Calculated properties

## SrB$_2$O$_4$ (Pbcn, No. 60), point defect F$_\text{O}$, Wyckoff 8d, x = 0.09, y = 0.24, z = 0.59, optimal growth conditions for forming this defect
r2SCAN with HSE06 band edges results
formation energy in the +1 charge state with the Fermi level at the valence band maximum: -2.51 eV
formation energy in the 0 charge state with the Fermi level at the valence band maximum: 2.63 eV
formation energy in the -1 charge state with the Fermi level at the valence band maximum: 7.15 eV

## wurtzite AlAs (P63mc), Se on As's site
DFT-HSE06 results
remark: further charges may be stable
(-1/+1) charge transition level above the VBM: 2.29 eV
(-1/+1) charge transition level below the CBM: 0.10 eV

## SrSi$_7$P$_{10}$ (P1, No. 1), point defect Li$_\text{Sr}$
r2SCAN with HSE06 band edges results
unpaired-spin count for q = +1: 0.00
unpaired-spin count for q = 0: 1
unpaired-spin count for q = -1: 0.00

## (210) ZnGeN$_2$ surface (P2$_1$/c, No. 14), top layer N, then GeN (out of ZnGeN$_2$), Zn (out of ZnGe), Ge (out of ZnGe), ZnN (out of ZnGeN$_2$) and N, from the bulk band edges
DFT-r2SCAN results
conduction band minimum below the vacuum level: 4.88 eV

## AlN (P63mc), O migration by the interstitial mechanism, wurtzite, charge -2
DFT-HSE06 results
ΔE$_m$ for migration in the (0 0 1) plane: 1.18 eV

## t-ZrO$_2$, point defect C$_\text{i}$
DFT-HSE06 results
remark: further charges may be stable
(+2/+4) charge transition level above the VBM: 3.69 eV
(+2/+4) charge transition level below the CBM: 2.02 eV
(0/+2) charge transition level above the VBM: 3.96 eV
(0/+2) charge transition level below the CBM: 1.75 eV

## (010) Zn$_2$La$_2$O$_5$ surface (Pnma, No. 62), top layer a half-occupied layer of O, then Zn, from the bulk band edges
DFT-HSE06 results
E$_{vac}$ − E$_{VBM}$: 5.15 eV

## Ca2Zr3O8 (C2/m), interstitial O
r2SCAN with HSE06 band edges results
(-2/-1) charge transition level above the VBM: 3.09 eV
(-2/-1) charge transition level below the CBM: 2.30 eV

## Hf2N2S (P-3m1), interstitial H
r2SCAN with HSE06 band edges results
(-1/+1) charge transition level above the VBM: 1.20 eV
(-1/+1) charge transition level below the CBM: 0.57 eV

## MgCu$_2$SiSeS$_3$ (Cm, No. 8), point defect Li$_\text{Mg}$
r2SCAN with HSE06 band edges results
(-1/0) charge transition level above the VBM: 0.17 eV
(-1/0) charge transition level below the CBM: 2.52 eV

## (110) ordered Mg$_{0.5}$Cd$_{0.5}$Te surface (I$\bar{4}$2d, No. 122), top layer MgCdTe$_2$, then MgCdTe$_2$, from the bulk band edges
r2SCAN+rVV10 results
E$_{vac}$ − E$_{VBM}$: 5.86 eV

## NiPtZn3Sn2 (P63/mmc), dilute Mn solute
DFT-r2SCAN results
remark: it replaces Zn; with a chemical potential of -0.17 eV for the replaced atom
enthalpy of solution from the pure element: -0.19 eV

## Ti5NbPt2 (P-4m2), (001) surface, ending in Nb over Ti2Pt
DFT-r2SCAN results
work function Φ: 3.77 eV

## bixbyite In$_2$O$_3$, C$_\text{O}$–C$_\text{O}$ complex
DFT-HSE06 results
remark: C_O–C_O(+8) is lower with its parts further apart; C_O–C_O(+8) may not be converged; C_O–C_O(+6) may not be converged; a level of C_O–C_O may be missing
(+6/+8) charge transition level above the VBM: 0.35 eV
(+6/+8) charge transition level below the CBM: 2.25 eV

## (010) Ag$_2$GeS$_3$ surface (Cc, No. 9), top layer S, then GeS
DFT-r2SCAN results
average surface stress (f$_{xx}$ + f$_{yy}$)/2 (positive in tension): 0.7 N/m

## Ba3Si6O9N4 (P3), neutral N vacancy, site 3d at 0.43 0.29 0.63, N-rich
DFT-r2SCAN results
formation energy without structural relaxation: 6.49 eV
ΔM$_{tot}$: 1 Bohr magnetons

## CaCuAs (P63/mmc), interstitial As
r2SCAN with HSE06 band edges results
remark: further charges may be stable
(-1/0) charge transition level above the VBM: 0.01 eV
(-1/0) charge transition level below the CBM: 0.51 eV
(-2/-1) charge transition level above the VBM: 0.41 eV
(-2/-1) charge transition level below the CBM: 0.10 eV

## (100) Cu$_2$CaO$_3$ surface (Pmmn, No. 59), top layer Cu2CaO3, then Cu2CaO3, from the bulk band edges
DFT-HSE06 results
conduction band minimum below the vacuum level: 1.71 eV

## Sr2TbAlSe5 (Cmc21), Si on Al's site, in the growth that favours it most
r2SCAN+rVV10 with HSE06 band edges results
formation energy in the +1 charge state with the Fermi level at the valence band maximum: -0.88 eV
formation energy in the -1 charge state with the Fermi level at the valence band maximum: 3.01 eV

## (001) Cu$_2$BaGe$_2$O$_7$ surface (Pnma, No. 62), top layer 2 O, then 2 Cu
DFT-r2SCAN results
Cu magnetic moment (topmost sites, within atomic spheres): 0.50 Bohr magnetons

## BiV$_{0.5}$As$_{0.5}$O$_4$ (I4$_1$/a, No. 88), random solid solution
DFT-r2SCAN results
average V–O bond length: 1.72 Å
average As–O bond length: 1.70 Å

## (110) ordered Mg$_{0.25}$Cd$_{0.75}$O surface (P$\bar{4}$3m, No. 215), top layer O, then 2 Cd, from the bulk band edges
DFT-r2SCAN results
E$_{vac}$ − E$_{VBM}$: 6.04 eV

## Ba$_6$SrZrB$_6$O$_{18}$ (R$\bar{3}$, No. 148), point defect V$_\text{B}$, at the chemical potential limit most favorable to the defect
r2SCAN with HSE06 band edges results
remark: further charges may be stable
formation energy in the +2 charge state with the Fermi level at the valence band maximum: 0.85 eV
formation energy in the +1 charge state with the Fermi level at the valence band maximum: 1.48 eV
formation energy in the 0 charge state with the Fermi level at the valence band maximum: 2.93 eV
formation energy in the -1 charge state with the Fermi level at the valence band maximum: 5.25 eV
formation energy in the -2 charge state with the Fermi level at the valence band maximum: 8.24 eV
formation energy in the -3 charge state with the Fermi level at the valence band maximum: 11.04 eV

## SrB$_2$S$_4$ (P2$_1$/c, No. 14), point defect S$_\text{B}$, site multiplicity 4, Wyckoff letter e, coordinates 0.27 0.73 0.82
r2SCAN with HSE06 band edges results
remark: further charges may be stable
unpaired-spin count for q = +3: 0.00
unpaired-spin count for q = +2: 1
unpaired-spin count for q = +1: 0.00
unpaired-spin count for q = 0: 1
unpaired-spin count for q = -1: 0.00
unpaired-spin count for q = -3: 0.00